Simulation summary

tetragonal Lu2Ni2In in P4/mbm, tetragonal by PBE → formation energy -0.5 eV per atom
perovskite-type YRh3B in Pm-3m, +4.5% biaxial strain in the (110) plane by SevenNet-l3i5 (machine-learned potential) → energy relative to the unstrained cell 40.50 meV/atom, mean in-plane stress, positive in tension 9.691 GPa
rhombohedral Sr2Hg4TlIn in R-3m, rhombohedral by LAK → density of states within about 0.2 eV of the Fermi level 0.469 states/eV per atom
trigonal In2CS in P3m1, trigonal, +1% biaxial strain parallel to (0001) by PBEsol+D3(BJ) → volume 20 Å³ per atom
TiSe in P63/mmc by PBEsol → density of states within about 0.4 eV of the Fermi level 0.613 states/eV per atom
indium antimonide-I by LAK (remark: doubtful) → shear modulus (Hill average) 21.03 GPa, Young's modulus (Hill average) 53.34 GPa, elastic constant C11 56.66 GPa, elastic constant C12 29.21 GPa, elastic constant C44 27.99 GPa, Poisson's ratio (Hill average) 0.268 [experiment: shear modulus 24.2 GPa (zincblende, isotropic polycrystal average), Young's modulus 61.9 GPa (zincblende, isotropic polycrystal average), C11 67.2 GPa (single crystal, 298 K, adiabatic), C12 37.35 GPa (zincblende, 298 K), C44 30.2 GPa (cubic ZnS structure), Poisson's ratio 0.27 (sphalerite)]
orthorhombic NbAlB4 in Pmmm, orthorhombic, +1.2% biaxial strain parallel to (100) by PBE → volume 9 Å³ per atom
orthorhombic YAlO3 (yttrium orthoaluminate) in Imma, orthorhombic by PBE → formation energy -3.3 eV per atom [experiment: YAlO3 (perovskite, Pnma): formation enthalpy -1813.4 kJ/mol (298 K)]